| formula | system | functional | remark | result |
|---|---|---|---|---|
| Al(acac)(CH$_{3}$)$_{2}$ on the Al-terminated Ni$_{2}$Al$_{3}$(10$\bar{1}$1) slab | acac: acetylacetonate | r2SCAN+rVV10//rev-vdW-DF2 | the same calculation in rev-vdW-DF2 missed its lab check | adsorption energy, with more negative values meaning stronger binding -2.95 eV; formation energy relative to Al(s), CH$_{4}$(g), H$_{2}$O(g) and H$_{2}$(g) 2.42 eV |
| SiH3CH3 adsorbed on Si-terminated CoSi2(111) precovered with 4.0 (Cp) per nm² | 1.49 nm² cell | rev-vdW-DF2 | this method missed its lab check on clean surfaces; the layer has a lower arrangement that the search missed | adsorption energy, with more negative values meaning stronger binding -0.34 eV |
| HCN on NbSi$_{2}$(10$\bar{1}$2) with Si termination and an Cl precoverage of 3.9 per nm² | supercell area of 1.53 nm² | r2SCAN+rVV10//rev-vdW-DF2 | the same calculation in rev-vdW-DF2 missed its lab check on clean surfaces | adsorption energy, with more negative values meaning stronger binding -2.24 eV; E$_{ads}$ − E$_{ads}$(clean surface), positive if weaker 0.06 eV |
| Mo(acac)3 adsorbed on Mo(110) precovered with 3.4 C2H5 per nm² | 1.75 nm² cell, acac: acetylacetonate | r2SCAN+rVV10//rev-vdW-DF2 | the same calculation in rev-vdW-DF2 missed its lab check on clean surfaces | adsorption energy, with more negative values meaning stronger binding -4.05 eV; E$_{ads}$ − E$_{ads}$(clean surface), positive if weaker 3.23 eV |